Calculations on a Ga atom (bonded to 4 O at 1.81 to 1.90 Å) (the higher in coupling of 2 such) in InGaZnO4 (amorphous, low density, 4.75 g/cm³) (quenched structure 6, no defects) with DFT-r2SCAN (remark: such values missed their lab check; a learned potential made the glass) yield a ⁷¹Ga quadrupolar coupling constant C_Q of 18.4 MHz and an asymmetry parameter of the nuclear quadrupole interaction of 0.28.
Calculations on an O atom (in C6H17N2OZr; bonded to H and Zr, and to Zr of the surface) of the adsorbed product of the step O-Zr(NEtMe)3* + H2O → O-Zr(NEtMe)2(OH)* + HNEtMe (earlier: Zr(NEtMe)4 binds at O-H and loses NEtMe as HNEtMe) on hydroxyl-covered monoclinic ZrO2(-111) with a bridging OH density of 4.5 × 10¹⁴ cm⁻² (areal coverage of 0.75 per square nanometer) with r²SCAN+rVV10 (remark: the product may have lower forms) yield a bond distance R(O–H) of 0.96 angstrom, a bond distance R(O–Zr) of 2.09 angstrom, an oxygen–zirconium bond distance to the surface of 2.25 angstrom and a height above the topmost non-hydrogen atom of the adsorbate-free surface of 0.7 angstrom.
Calculations on polar orthorhombic (Pca21) HfO2 with Ca on 6.25% of the cation sites and Mo on 6.25% of the cation sites (stress-free, single Hf28Ca2Mo2O64 special quasirandom structure, collective polarization reversal through the Pbcm intermediate with oxygen crossing the cation planes) with DFT (LDA) (remark: not checked against measurements) yield a ferroelectric switching barrier of 143.9 meV per formula unit, a ΔE between final and initial polarization states, E_final − E_initial, with dopants kept on their original sites of 1.8 meV per formula unit and a half of the polarisation reversal 2P_s along the c-axis of 67.2 μC/cm².
With rev-vdW-DF2//r²SCAN+rVV10, we obtain for methoxo(methyl)bis(methylcyclopentadienyl)hafnium adsorbed on methylated amorphous SiO2 with 2.8 Si-CH3/nm² and 1.4 OH/nm² (model of SiOCH) (1.45 nm² supercell) (remark: not checked against measurements; one patch of a glass that a learned potential made; the slab may have a lower form) a molecular adsorption energy (negative if bound) of -0.99 eV.